r2SCAN + SOC run on ordered Hg0.5Cd0.5Se in Pmn21 (remark: The undoped crystal's own electrons and holes change the coefficient by 10 μV/K or more up to 10¹⁸ per cm³ at 300 K, up to 10¹⁹ at 600 K and up to 10²⁰ at 900 K, and the second set's often at heavier doping and lower temperature too. Those values, of which some even have their sign reversed, hang on the gap, and on giving electrons and holes the same relaxation time. r2SCAN usually makes a gap too narrow. HSE06 gives these bands a gap of 0.56 eV) finished: 300 K intrinsic carrier concentration = 1.3e+17 cm^-3, 600 K intrinsic carrier concentration = 1.4e+18 cm^-3, 900 K intrinsic carrier concentration = 4.5e+18 cm^-3